Simulation summary

Within HSE06, Hg₃ZnS₄ [P-43m] is found to have a calculated band gap Eg of 1.04 eV.
CuCdAlS₃ [C222₁] was studied in HSE06, where its V/N equals 20.8 Å³/atom.
Within r²SCAN, for its lowest face, dicobalt silicide [Pnma] is found to have a surface energy γ of 2.08 J/m^2 and a work function of 4.83 eV.
Within r²SCAN+rVV10, 1T-silicon ditelluride (0001) is found to have a work function φ of 5.06 eV.
Cu₁₂PtO₄(PO₄)₃ [Cm] was studied in r2SCAN, where its enthalpy of formation equals -1.05 eV atom⁻¹.
Sc6GeS4 [Cmcm] was studied in r2SCAN, where its V/N equals 18.8 Å³/atom.
Dy5Mo2O12 [C2/m] was studied in r2SCAN, where its enthalpy of formation equals -3.38 eV atom⁻¹.
Cr on In's site in InS [Pnnm] was studied in the study of a defect (r²SCAN, against HSE06's band edges), where its ΔHf of the defect at EF = E_VBM + Eg/2 in its most favorable growth limit equals 1.60 eV.